Calculated properties

HSE06 gives O vacancy with added F near the amorphous La2O3/amorphous SiO2 interface (at a depth of 1.8 Å in amorphous La2O3 from interface 1) (remark: one site in one model; a lower electronic state wasn't relaxed; not checked against measurements) a binding energy versus interstitial F 5.2 Å into amorphous La2O3, positive if bound, n-type limit with E_F at the a-La2O3 CBM of 0.19 eV.